First-principles data

| Formula | Space group | Theory | Softest optical mode frequency at q = 0 (negative if unstable) [1/cm] |
|---|---|---|---|
| Ca2SnSb2 | Immm | DFT (r2SCAN) | 61.91 |